DFT results

At the PBEsol level, GaAl4PAs4 (space group Imm2, No. 44) (at a pressure of 6 GPa) shows a lowest optical phonon at the zone centre (negative if imaginary) of 68.19 cm⁻¹. At the HSE06 level, V5Cu (space group Cmmm, No. 65) shows a lowest optical phonon at the zone centre (negative if imaginary) of 140.9 cm⁻¹. According to MACE-MPA-0 (machine-learned potential), YCuGe (space group P63mc) (on the lattice of YAuGe) has a lowest optical phonon at the zone centre (negative if imaginary) of 66.20 cm⁻¹. According to r²SCAN, pyrochlore Lu2Ti2O7 (space group Fd-3m) (+0.5% biaxial strain in the (001) plane) has a lowest optical phonon at the zone centre (negative if imaginary) of -26.08 cm⁻¹, a mean electronic relative permittivity of 5.476, a long-wavelength refractive index (mean over directions) of 2.340 and a birefringence (extraordinary less ordinary index) of -0.007. According to PBEsol, AcAgOS (space group P4/nmm, No. 129) (using the AcAgOSe cell parameters) has a lowest optical phonon at the zone centre (negative if imaginary) of 27.21 cm⁻¹. At the r²SCAN level, ZnSc2SnN4 (space group I-4, No. 82) (using the ZnAl2SnN4 cell parameters) shows a lowest optical phonon at the zone centre (negative if imaginary) of 143.7 cm⁻¹, a mean electronic relative permittivity of 6.124, a long-wavelength refractive index (mean over directions) of 2.475 and a birefringence (extraordinary less ordinary index) of -0.014. At the r²SCAN level, Ti4Pt4Sn3Si (space group Pmm2) shows a lowest optical phonon at the zone centre (negative if imaginary) of 77.69 cm⁻¹, a mean lattice thermal conductivity at 300 K of 13.30 W/(m K) and a mean lattice thermal conductivity at 300 K with a single isotope of each element of 13.52 W/(m K). According to LDA, PdPbS4 (space group C2/m) has a lowest optical phonon at the zone centre (negative if imaginary) of 77.80 cm⁻¹. According to LDA, ordered Sb2Te0.5Se2.5 (space group Cm, No. 8) has a lowest optical phonon at the zone centre (negative if imaginary) of 49.40 cm⁻¹. At the PET-OMat-S (machine-learned potential) level, Nb3Mo3N4 (space group P4mm, No. 99) shows a lowest optical phonon at the zone centre (negative if imaginary) of 80.24 cm⁻¹. According to PET-OMat-S (machine-learned potential), TaPd2Ni (space group P4/mmm, No. 123) (-3.6% isotropic strain within the (001) plane) has a lowest optical phonon at the zone centre (negative if imaginary) of 81.77 cm⁻¹. At the r²SCAN level, Co2ZnGe2 (space group P-3m1) shows a lowest optical phonon at the zone centre (negative if imaginary) of 136.0 cm⁻¹. At the PBEsol level, NaLiTa2S4 (space group P-3m1, No. 164) (-1% isotropic strain within the (0001) plane) shows a lowest optical phonon at the zone centre (negative if imaginary) of 45.79 cm⁻¹. At the PBEsol level, MgHg2ZnTe4 (space group P-4m2) shows a lowest optical phonon at the zone centre (negative if imaginary) of 23.36 cm⁻¹. According to PBEsol, CaCu2Sn2 (space group C2/m, No. 12) (-0.5% [001] uniaxial strain) has a lowest optical phonon at the zone centre (negative if imaginary) of 97.06 cm⁻¹. According to PBEsol, LaHO2 (space group P21/m, No. 11) has a lowest optical phonon at the zone centre (negative if imaginary) of -273.3 cm⁻¹, a mean electronic relative permittivity of 3.961 and a long-wavelength refractive index (mean over directions) of 1.990. In experiments on it, the refractive index is 1.798 (at 589 nm).